Computed values

HSEsol gives Hg2MgZn5S4Te4 [P1, #1] (remark: doubtful: it includes the strain energy of another functional's geometry) an energy relative to the composition-weighted average of HgZn3S2Te2 and HgMg3S2Te2 in their Cm forms of -13.43 meV per atom.